DFT results

crystal, space group, functional, result
CrSi4P4, P1, DFT-r2SCAN, mean atomic volume 17.1 A^3/atom
cubic K2NaTlF6, Fm-3m, DFT-r2SCAN, hydrostatic pressure coefficient of the energy gap 53.5 meV/GPa; calculated volume deformation potential of the band gap aV -2.33 eV; calculated change in the smallest direct energy gap per unit volumetric strain -2.33 eV; modulus of hydrostatic compression 43.6 GPa
hexagonal MgZr6Sn, P-6m2, DFT-r2SCAN, calculated Eg (with SOC) 0.00 eV
trigonal Eu2H3Cl, P-3m1, DFT-r2SCAN, basal-plane hole effective mass 0.13 mₑ; hole effective mass along c 2.8 mₑ
orthorhombic YO(NO3), Pcca, r²SCAN+SOC, r2SCAN band gap with spin-orbit coupling 3.30 eV
tetragonal Ca2MnPt4Ge3, P-4m2, DFT-r2SCAN, net spin moment 0.00 μB/atom
monoclinic CH4MoN2O4, P2/c, r²SCAN+rVV10 shifted to the HSE06 gap, a-axis refractive index at 589 nm 1.88; refractive index for 589 nm light polarised parallel to the c-axis 1.96; real part of the refractive index for E ∥ b at 589 nm 1.97
tetragonal Sr2Au3In4Ga, P-4m2, DFT-r2SCAN, unscreened Drude plasma frequency ħω_p 5.23 eV; lowest of the three principal unscreened plasma energies 4.08 eV; position of the lowest plasmon resonance 10.79 eV; localised surface plasmon Q factor (−ε1/ε2) for 633 nm light 0.92; αs (opaque sample) 33 %; daylight transmittance of a 10 nm film 34 %
monoclinic Zr2Rh4Zn3, C2/m, DFT-r2SCAN, Drude plasma energy ħΩ_p 3.81 eV; rms band velocity at the Fermi level 4.51 ×10⁵ m/s; bulk resistivity × electron mean free path 16.5 ×10⁻¹⁶ Ω m²; min. plasma freq. 3.60 eV; ħω_p (max) 4.16 eV; ρλ product along the best axis 14.5 ×10⁻¹⁶ Ω m²
orthorhombic NiScInTe3, Cmcm, r²SCAN+rVV10, Sc quadrupolar coupling constant CQ (absolute value) 5.39 MHz; highest-frequency Sc NQR line 1.16 MHz; electric field gradient (EFG) Vzz at indium nuclei -2.54 ×10²¹ V/m²; In quadrupolar asymmetry parameter ηQ 0.34; In quadrupolar coupling constant CQ (absolute value) 47.5 MHz; highest-frequency In NQR line 7.84 MHz
monoclinic Mn3Sb(PO4)4, Cm, r²SCAN+U, "occupation n_3d per Mn atom 5.0; manganese 3d band centre (filled states only, Fermi level at zero) -3.95 eV; occupation n_5s per Sb atom 1.3; antimony 5s band centre (filled states only, Fermi level at zero) -8.16 eV; occupation n_5p per Sb atom 1.2; antimony 5p band centre (filled states only, Fermi level at zero) -7.24 eV"
rhombohedral MnFeN2, R3m, DFT-r2SCAN, nearest-neighbour bond length d(Mn–N) 1.90 angstrom; nearest-neighbour bond length d(Fe–N) 1.91 angstrom
orthorhombic YbCO3, Pmmn, r²SCAN shifted to the HSE06 gap+SOC, direct-transition absorption onset at α = 1 × 10⁴ cm⁻¹ 2.92 eV; calculated blueshift of the absorption onset from the bandgap 0.03 eV; direct-transition absorption onset at α = 10 × 10⁴ cm⁻¹ 3.02 eV; coefficient of direct absorption for 589 nm light 0.00 per μm; theoretical maximum power conversion efficiency of a 0.5 μm thick solar cell from direct absorption 5.5 %
rhombohedral Ag(BF4)3, R3c, DFT-r2SCAN, formation energy per atom -2.48 eV per atom
monoclinic Dy4Ni2InGe4, C2/m, DFT-r2SCAN, electric field gradient (EFG) Vzz at nickel nuclei -2.65 ×10²¹ V/m²; Ni quadrupolar asymmetry parameter ηQ 0.53; Ni quadrupolar coupling constant CQ (absolute value) 10.4 MHz; highest-frequency Ni NQR line 5.43 MHz; electric field gradient (EFG) Vzz at indium nuclei -8.23 ×10²¹ V/m²; In quadrupolar asymmetry parameter ηQ 0.52
orthorhombic PrOs2B2, Fddd, DFT-r2SCAN, C11 280 GPa; C12 154 GPa; C13 191 GPa; C22 358 GPa; C23 120 GPa; C33 272 GPa
MnVF6, P-1, r²SCAN+U, V quadrupolar coupling constant CQ (absolute value) 13.5 MHz; highest-frequency V NQR line 2.88 MHz
tetragonal Li2CaUF8, I-4, DFT-HSE06, calculated VBM–CBM gap 3.44 eV
monoclinic SrTi(PO4)2, C2/c, DFT-r2SCAN, hydrostatic pressure coefficient of the energy gap 11.6 meV/GPa; calculated volume deformation potential of the band gap aV -0.78 eV; calculated change in the smallest direct energy gap per unit volumetric strain -0.37 eV; modulus of hydrostatic compression 67.5 GPa
triclinic FeZrF6, P-1, r²SCAN+U, me* (8° from [101]) 4.5 mₑ; me* (12° from [10−1]) 13 mₑ
hexagonal Ba3AsN, P6_3/mmc, r²SCAN+rVV10, E above hull 0.0 meV/atom; cohesive energy Ec 3.98 eV per atom; ρ 5.58 g/cm3
SrEuAg2As2, P-3m1, DFT-r2SCAN, net spin moment 1.17 μB/atom
monoclinic CsKNbSe2S, C2/m, r²SCAN+rVV10, mean atomic volume 34.0 A^3/atom
La4Zn3Bi8, I-42m, r²SCAN+rVV10, Drude plasma energy ħΩ_p 4.32 eV; rms band velocity at the Fermi level 8.99 ×10⁵ m/s; bulk resistivity × electron mean free path 27.5 ×10⁻¹⁶ Ω m²; min. plasma freq. 1.19 eV; ħω_p (max) 5.22 eV; ρλ product along the best axis 19.3 ×10⁻¹⁶ Ω m²